r2SCAN+rVV10 gives a surface Cu atom (bonded to 9 Cu, and to C of the adsorbate; 0.2 Å above the adsorbate-free surface's top heavy atom; one of 2 alike) beside intact adsorbed MgCp2 on adsorbate-free Cu(111) (coverage = 1.14/nm2) (remark: partly dissociated, with a bond stretched by over 18%; at best metastable, as a reacted form is lower) a smallest bond length d(Cu–Cu) of 2.52 angstrom, a longest Cu-Cu bond distance of 2.62 angstrom and a Cu–C(ads) bond length of 2.28 angstrom.